DFT results

PBE0-D3(BJ)//ωB97X-D3(BJ) gives the gas-phase dissociative ionization e⁻ + VO(OMe)2 → V(OMe)2 + O⁺ + 2 e⁻ (remark: not checked against measurements) a thermochemical threshold at 0 K of 19.51 eV.